DFT results

V2CrCo9 in P4/mmm was studied in DFT-r2SCAN, where its average DOS within approximately ±0.4 eV of the Fermi level equals 0.934 states/eV per atom, its Voigt–Reuss–Hill shear modulus equals 173.3 GPa, its aggregate Young's modulus Y (VRH) equals 431.3 GPa, its C11 equals 443.5 GPa, its C12 equals 200.9 GPa and its C13 equals 200.6 GPa.